First-principles data

r²SCAN+rVV10 run on amorphous SiO_x network with stoichiometry x = 1.5 (represented by Si44O66), reaction Si-Si + HCl → Si-Cl + H-Si of one molecule with one Si-Si bond, lowest-lying among such bonds considered (remark: this method missed its lab check on reaction energies; the glass is a bond-switching model) finished: energy of reaction from the separated gas molecule and glass, negative when energetically favored = -1.16 eV